First-principles data

An O atom (bonded to 2 In and 1 Zn; 3.42 Å from the defect) at an O vacancy (charge 0; the missing O was bonded to 3 In; nearest metals In at 1.4 Å, In at 2.1 Å, In at 2.2 Å, In at 3.2 Å and In at 3.6 Å) in amorphous In-Ga-Zn-O (In:Ga:Zn = 10:1:1) was studied in LAK on r2SCAN geometries (remark: such values missed their lab check; a learned potential made the glass), where its quadrupole coupling C_Q of ¹⁷O equals 3.84 MHz.
An O atom (bonded to 2 In, 1 Ga and 1 Zn; 3.75 Å from the defect) at an O vacancy (charge +2; the missing O was bonded to 2 Ga and 2 Zn; nearest metals Zn at 1.8 Å, Zn at 2.5 Å, Ga at 2.5 Å, Ga at 2.6 Å and Zn at 3.5 Å) in a-InGaZnO4 (low density, 5.24 g/cc) was studied in HSE06 on r2SCAN geometries (remark: such values missed their lab check; a learned potential made the glass; includes a lasting rearrangement of the glass), where its quadrupole coupling C_Q of ¹⁷O equals -0.80 MHz.
An O atom (bonded to 2 Ga and 1 Zn at 1.86 to 1.95 Å) in a-GaZnO (Ga:Zn = 5:1) (no defects, quench #1) was studied in r2SCAN with semicore states (remark: such values missed their lab check; a learned potential made the glass), where its quadrupole coupling C_Q of ¹⁷O equals 4.42 MHz.
Within LAK on r2SCAN geometries, an O atom (bonded to 1 In, 1 Ga and 1 Zn; 3.28 Å from the defect) at an O vacancy holding one H (charge -1; as H on metal; the missing O was bonded to 1 In, 2 Ga and 1 Zn; nearest metals Zn at 1.5 Å, Ga at 1.8 Å, Ga at 2.1 Å, Zn at 2.6 Å and In at 3.6 Å) in amorphous In-Ga-Zn-O (In:Ga:Zn = 2:3:1) (remark: such values missed their lab check; a learned potential made the glass; metals trap two of the electrons, and in HSE06 such forms are almost never as stable as charge +1) is found to have a quadrupole coupling C_Q of ¹⁷O of 5.24 MHz.
An O atom (bonded to 2 In and 2 Zn; 3.02 Å from the defect) at an O vacancy (charge 0; the missing O was bonded to 4 In; nearest metals In at 2.2 Å, In at 2.2 Å, In at 2.4 Å, In at 2.4 Å and In at 3.1 Å) in amorphous In-Ga-Zn-O (In:Ga:Zn = 4:2:3) was studied in HSE06 on r2SCAN geometries (remark: such values missed their lab check; a learned potential made the glass), where its quadrupole coupling C_Q of ¹⁷O equals 4.38 MHz.
An O atom (bonded to 2 In and 1 Ga; 3.47 Å from the defect) at an O vacancy (charge +2; the missing O was bonded to 3 In and 1 Ga; nearest metals Ga at 2.1 Å, In at 2.3 Å, In at 2.4 Å, In at 2.8 Å and Zn at 2.9 Å) in amorphous In-Ga-Zn-O (In:Ga:Zn = 3:2:1) was studied in LAK on r2SCAN geometries (remark: such values missed their lab check; a learned potential made the glass; includes a lasting rearrangement of the glass), where its quadrupole coupling C_Q of ¹⁷O equals 5.21 MHz.
Within DFT (r2SCAN), an O atom (bonded to 3 Ga at 1.84 to 1.98 Å) (the highest in coupling of 4 such) in a-InGaO (In:Ga = 1:5) (no defects, quench #1) (remark: such values missed their lab check; a learned potential made the glass) is found to have a quadrupole coupling C_Q of ¹⁷O of 6.25 MHz and a field-gradient asymmetry η of 0.23.
Within HSE06 on r2SCAN geometries, an O atom (bonded to 2 In and 1 Ga; 3.28 Å from the defect) at interstitial H (charge -1; as a hydroxyl; nearest metals In at 2.6 Å, Ga at 2.6 Å, In at 2.8 Å, In at 2.8 Å and In at 3.1 Å) in a-InGaO (In:Ga = 3:1) (remark: such values missed their lab check; a learned potential made the glass; it may ionize in a larger cell; metals trap two of the electrons, and in HSE06 such forms are almost never as stable as charge +1; includes a lasting rearrangement of the glass) is found to have a quadrupole coupling C_Q of ¹⁷O of 4.16 MHz.
Within LAK on r2SCAN geometries, an O atom (bonded to 4 Ga; 3.74 Å from the defect) at an O vacancy holding two H (charge +2; as one H on metal and a hydroxyl; the missing O was bonded to 3 Ga; nearest metals Ga at 1.8 Å, Ga at 1.8 Å, Ga at 2.6 Å, Ga at 3.1 Å and Ga at 3.5 Å) in amorphous Ga2O3 (remark: such values missed their lab check; a learned potential made the glass; the sign means little, as η is near 1) is found to have a quadrupole coupling C_Q of ¹⁷O of 2.70 MHz.
Within LAK on r2SCAN geometries, an O atom (bonded to 2 Ga and 1 Zn; 3.45 Å from the defect) at an O vacancy (charge +2; the missing O was bonded to 1 Ga and 2 Zn; nearest metals Zn at 2.4 Å, Zn at 2.6 Å, Ga at 2.8 Å, Ga at 3.4 Å and Ga at 3.4 Å) in amorphous In-Ga-Zn oxide (In:Ga:Zn = 1:3:2) (remark: such values missed their lab check; a learned potential made the glass) is found to have a quadrupole coupling C_Q of ¹⁷O of 5.99 MHz.
Within LAK on r2SCAN geometries, an O atom (bonded to 3 In and 1 Zn; 3.23 Å from the defect) at an O vacancy (charge +2; the missing O was bonded to 3 In; nearest metals In at 2.1 Å, In at 2.2 Å, In at 2.3 Å, In at 3.2 Å and In at 3.3 Å) in amorphous In-Ga-Zn oxide (In:Ga:Zn = 3:1:1) (remark: such values missed their lab check; a learned potential made the glass) is found to have a quadrupole coupling C_Q of ¹⁷O of -1.59 MHz.
Within HSE06 on r2SCAN geometries, an O atom (bonded to 3 In and 1 Zn; 3.48 Å from the defect) at interstitial H (charge +1; as a hydroxyl; nearest metals Zn at 2.4 Å, Zn at 2.6 Å, In at 2.6 Å, In at 2.8 Å and In at 3.0 Å) in amorphous In-Zn oxide (In:Zn = 1:1) (remark: such values missed their lab check; a learned potential made the glass) is found to have a quadrupole coupling C_Q of ¹⁷O of 2.49 MHz.